- Ca<sub>2</sub>Rh [I4/mmm]: r2SCAN+rVV10 unscreened Drude plasma frequency ħω_p 4.91 eV, lowest plasmon excitation energy 10.27 eV, negative of the ratio of the real to the imaginary part of the permittivity at 633 nm 0.72, solar energy absorption of an opaque layer 37 %, daylight transmittance of a 10 nm film 46 %, hyperbolic window width 0.00 eV
- Sr<sub>2</sub>Au<sub>4</sub>ZnGa<sub>3</sub> [P-4m2]: r²SCAN lightness (L*) 87, CIELAB red-green coordinate a* -1, b* (CIELAB color) 1, C* 1
- ScPt<sub>9</sub>Al<sub>2</sub> [P4/mmm]: r²SCAN N(E<sub>F</sub>) 0.63 per eV per atom
- Li2VO(SO4)2 [I4cm]: HSE calculated minimum direct band gap 4.71 eV
- V<sub>5</sub>Ru<sub>6</sub>Zn [Immm]: r²SCAN magnetization M 0.17 μ_B/atom
- RbCaUBr6 [P-31c]: r2SCAN+U abs(C<sub>Q</sub>) for Ca 0.019 MHz, highest zero-field quadrupole resonance frequency of the Ca nuclei 0.004 MHz, V<sub>zz</sub>(Br) -7.18 ×10²¹ V/m², quadrupole asymmetry parameter for bromine 0.42, abs(C<sub>Q</sub>) for Br 53.6 MHz, highest zero-field quadrupole resonance frequency of the Br nuclei 27.6 MHz
- NpPuS<sub>3</sub> [Pnma]: r²SCAN mean Bader charge on neptunium atoms 1.88 e, mean Bader charge on plutonium atoms 1.78 e, mean Bader charge on sulfur atoms -1.22 e
- TaNiCuAl [F-43m]: r²SCAN enthalpy of formation -0.29 eV/atom
- CuNiFe2Cr8S16 [R3m]: r²SCAN G-modulus 35.2 GPa, E-modulus 93.8 GPa, Poisson ratio 0.33, crystallographic density D<sub>x</sub> 3.98 g/cm^3, bulk modulus −V(∂P/∂V) 94.1 GPa, universal anisotropic index 0.46
- CsCu(SO<sub>4</sub>)<sub>2</sub> [P-1]: r2SCAN + spin-orbit coupling valence-band spin-splitting energy 0.00 meV, α (VB spin splitting) 0.00 eV Å, conduction-band spin splitting 0.00 meV, CB spin-splitting coefficient α 0.00 eV Å
- AgHgRhF<sub>6</sub> [P-31c]: r²SCAN energy above the hull (EAH) 15 meV atom⁻¹, cohesive energy 3.16 eV/atom, crystallographic density D<sub>x</sub> 6.58 g/cm^3, formation energy E<sub>f</sub> calculated with spin–orbit coupling (SOC) -1.595 eV/atom
- Mg14GaSb [Amm2], 121Sb Mössbauer spectrum: r²SCAN isomeric shift of Sb referred to InSb -1.22 mm/s, nuclear quadrupole coupling constant of antimony 1.83 mm/s, V<sub>zz</sub>(Sb) -4.17 ×10²¹ V/m², quadrupole asymmetry parameter for antimony 0.49
- La<sub>3</sub>NiPd<sub>2</sub> [P2<sub>1</sub>/m]: r²SCAN volume-specific absorption cross-section σ<sub>abs</sub>/V of a small sphere in H₂O (400–700 nm) 18 μm²/μm³, volume-specific absorption cross-section σ<sub>abs</sub>/V of a small sphere in H₂O (700–1350 nm) 5.9 μm²/μm³
- Ba<sub>5</sub>Tm<sub>8</sub>Zn<sub>4</sub>O<sub>21</sub> [I4/m]: HSE (remark: 4f levels left out) calculated minimum direct band gap 5.03 eV
- ThPa2O7 [R-3m]: r²SCAN hole effective mass in the ab plane 3.0 m_0, hole effective mass along c 8.4 m_0
- Dy<sub>2</sub>Co<sub>3</sub>Ge<sub>5</sub> [C2/c]: r²SCAN enthalpy of formation -0.54 eV/atom
- LiZnAcF<sub>6</sub> [P312]: r²SCAN volume 13.9 A^3/atom
- CePrO2Te [I4mm]: r²SCAN (remark: 4f levels left out) energy above the hull (EAH) 0.0 meV atom⁻¹, crystallographic density D<sub>x</sub> 6.73 g/cm^3, net magnetisation (Pr-4f moments not included) 1 μB per formula unit, formation energy E<sub>f</sub> calculated with spin–orbit coupling (SOC) -3.165 eV/atom
- Zr<sub>2</sub>Ni<sub>2</sub>Ga [Immm]: r²SCAN mean Bader charge on zirconium atoms 1.42 e, mean Bader charge on nickel atoms -1.16 e, mean Bader charge on gallium atoms -0.54 e
- TbBiCl<sub>6</sub> [C2]: r2SCAN+rVV10 shifted to the HSE06 gap refractive index at 589 nm normal to the ab plane 1.92, real part of the refractive index for E ∥ a at 589 nm 1.98, n (E ∥ b, λ = 589 nm) 1.99
- Hf<sub>3</sub>Zr<sub>2</sub>Mn [Cmmm]: r²SCAN ε<sub>2</sub>^inter(3 eV) 18, ε<sub>2</sub>^inter(5 eV) 9.4
- LiY<sub>2</sub>AgTe<sub>4</sub> [P2/m]: r2SCAN+rVV10 enthalpy of formation -1.27 eV/atom
- Na<sub>5</sub>PuO<sub>6</sub> [C2/m]: r²SCAN electron effective mass along b 8.0 m_0, effective electron mass at 7° to the a* axis 11 m_0, electron mass 7° off the c-axis 22 m_0
- Sr<sub>2</sub>MnCu<sub>3</sub>Ge<sub>4</sub> [P-4m2]: r²SCAN calculated energy gap 0.00 eV
- Ba<sub>2</sub>ZrSe<sub>4</sub> [P2<sub>1</sub>/m]: r2SCAN+rVV10 mean Bader charge on barium atoms 1.48 e, mean Bader charge on zirconium atoms 1.88 e, mean Bader charge on selenium atoms -1.21 e
- Sr<sub>2</sub>Pd<sub>4</sub>Ga<sub>3</sub>Si [P-4m2]: r²SCAN G-modulus 22.4 GPa, E-modulus 62.0 GPa, Poisson ratio 0.39, crystallographic density D<sub>x</sub> 7.10 g/cm^3, bulk modulus −V(∂P/∂V) 90.4 GPa, universal anisotropic index 2.1
- AuSe<sub>2</sub>O<sub>5</sub> [C2/c]: r2SCAN+rVV10 ΔE to next VB (same spin) 0.02 eV
- MoSe2Cl12 [Fdd2]: r2SCAN+U+rVV10 magnetization M 0.13 μ_B/atom
- NbRhP [P-62m]: r²SCAN unscreened Drude plasma frequency ħω_p 2.28 eV, minimum unscreened plasma energy over polarizations 2.15 eV, lowest plasmon excitation energy 22.01 eV, solar energy absorption of an opaque layer 45 %, daylight transmittance of a 10 nm film 24 %, hyperbolic window width 0.00 eV
- Sc<sub>4</sub>SiTe<sub>3</sub> [I4/mmm]: r²SCAN Drude plasma energy ħΩ_p 3.48 eV, √⟨v_F²⟩ 4.92 ×10⁵ m/s, ρλ 20.9 ×10⁻¹⁶ Ω m², smallest intraband plasma frequency 2.20 eV, highest plasma frequency ω<sub>p</sub> in any direction 3.96 eV, product of bulk resistivity and mean free path (ρ<sub>0λ</sub>) along the optimal axis 16.6 ×10⁻¹⁶ Ω m²
- La<sub>4</sub>IrO<sub>7</sub> [C2/m]: r²SCAN magnetization M 0.03 μ_B/atom
- Tl<sub>2</sub>U<sub>2</sub>TiSe<sub>6</sub> [C2/m]: r2SCAN+rVV10 Ti–Se nearest-neighbor distance 2.66 Å, U–Se nearest-neighbor distance 2.86 Å, Tl–Se nearest-neighbor distance 3.25 Å